First-principles data

interstitial O in amorphous InGaZnO4 of low density (5.53 g/cm³) (charge -1, with O bonded to In at 2.27 Å, In at 2.30 Å, In at 2.40 Å) was studied in r2SCAN (remark: a learned potential made the glass), where its Bader charge on that O atom equals -0.88 e.